According to vdW-DF2, ordered Cd0.25Zn0.75Se0.75Te0.25 (R3m) has a ΔH_f of -0.68 eV atom⁻¹.
At the r2SCAN+D3(BJ) level, Al2 Ca2 O5 (Ima2) shows a ΔH_f of -3.36 eV atom⁻¹. Measurements on Al2 Ca2 O5 (phase not stated) find a formation enthalpy of -704 kcal/mol, or -3.39 eV/atom (298 K).
At the r2SCAN+SOC level, Ag1 Au1 Ca1 Mg1 (F-43m) shows a ΔH_f of -0.47 eV atom⁻¹.
At the SOGGA level, P2 Ru1 W1 (P63/mmc) shows a ΔH_f of -0.49 eV atom⁻¹.